DFT-r2SCAN gives HfIr₃Zn₂ (Cmmm) a Bader partial charge averaged over Hf sites of 1.85 e, a Bader partial charge averaged over Ir sites of -0.99 e and a Bader partial charge averaged over Zn sites of 0.55 e.